Simulation summary

| compound | symmetry | case | theory | remark | result |
|---|---|---|---|---|---|
| Co4Ag3 | R-3m, No. 166 | - | EAM (force field) | - | isotropic shear modulus μ (Hill approximation) 49.46 GPa; E_Hill 133.4 GPa; C11 231.6 GPa; C12 114.1 GPa; C13 99.53 GPa; C33 233.8 GPa |
| Ti4NbC3N2 | R-3m, No. 166 | - | SevenNet-0 (machine-learned potential) | without LO-TO splitting | highest-frequency Γ mode without LO–TO splitting 619 cm^-1 |
| Ti6RhCu | Cmmm, No. 65 | - | PET-OMat-S (machine-learned potential) | - | energy relative to the ordered I4/mmm structure 5.177 meV atom⁻¹ |
| FePd3B4 | Pmm2 | spins parallel | r²SCAN+SOC | - | total magnetic moment per atom 0.22 μ_B/atom |
| BaCaMg4As4 | Cmme, No. 67 | - | DFT-PBEsol | - | enthalpy of formation -0.83 eV atom⁻¹ |
| C7Br5N | Pc, No. 7 | - | rVV10 | without LO-TO splitting | highest-frequency Γ mode without LO–TO splitting 2171 cm^-1 |
| Nb2MoTe6 | C2/m, No. 12 | - | SCAN | doubtful | mean density of states in a window of roughly ±0.2 eV centred on E_F 0.297 states/eV per atom |
| Ca3MgZn2N2As2 | Pm, No. 6 | - | DFT-PBEsol | doubtful | effective mass of electrons 0.12 m₀ |
| CuAlS2 | P4_2/m, No. 84 | - | DFT-r2SCAN | - | C13 4.43 GPa; C33 72.23 GPa; C44 4.14 GPa; ν_VRH 0.256; speed of sound (longitudinal, polycrystalline) 3.005 km/s; polycrystalline transverse sound velocity 1.722 km/s |
| La2Ni2O7 | Fd-3m | - | BEEF-vdW | - | calculated energy band gap 0.15 eV |
| NaHSe | P2_1/m, No. 11 | - | DFT-HSE06 | - | Θ_D (elastic) 194.7 K |
| HfZr2TaSe8 | P2/m, No. 10 | - | rev-vdW-DF2 | - | mean density of states in a window of roughly ±0.4 eV centred on E_F 0.310 states/eV per atom |
| NaHS | Cmme | - | DSH | - | calculated energy band gap 5.72 eV |
| Zr6Al2BC | R-3m, No. 166 | - | DFT-r2SCAN | - | volume 19.0 A^3/atom |
| Co2PdSiO4 | Fmm2, No. 42 | (001) biaxial strain, ε = +3% | mBEEF | - | largest atomic spin magnetic moment 2.532 Bohr magnetons; E_strained − E_unstrained 8.235 meV atom⁻¹; mean in-plane stress σ_∥ (positive = tensile) 4.104 GPa |
| C18H10Cl2N2O4 | P2_1/c, No. 14 | at 3 GPa | rVV10 | - | frequency of the lowest Γ-point optical mode (negative values denote imaginary frequencies) 49.55 cm^-1 |
| LuCoF5 | C2/c, No. 15 | - | DFT-HSE06 | - | average nearest-neighbor distance at the 7-coordinate Lu site 2.219 Å |
| Na2ZnSiSe4 | I-4 | at 4 GPa | DFT-HSE06 | - | calculated energy band gap 3.32 eV |
| SrCoNiP2 | C2 | - | SCAN+rVV10 | - | total magnetic moment per atom 0.23 μ_B/atom |
| KHgSe | C2/m, No. 12 | same cell size and shape as KHgS | DFT-PBEsol | doubtful | average high-frequency dielectric constant 7.442; n_∞ (orientational average) 2.728 |
| Cu3AgIn5 | I-4m2, No. 119 | shear strain of +3% between the [001] and [100] directions | DFT-PBEsol | - | mean density of states in a window of roughly ±0.2 eV centred on E_F 0.317 states/eV per atom; E_strained − E_unstrained 1.482 meV atom⁻¹; shear stress component 0.776 GPa |
| KHSO3 | P-1 | - | SCAN | - | effective mass of electrons 1.52 m₀ |
| Ta4CoNi3Si4 | Pmm2, No. 25 | - | r²SCAN+rVV10 | - | enthalpy of formation -0.25 eV atom⁻¹ |
| Ga8B4AsPSb10 | Cm, No. 8 | - | DFT-PBEsol | - | enthalpy of formation 0.13 eV atom⁻¹ |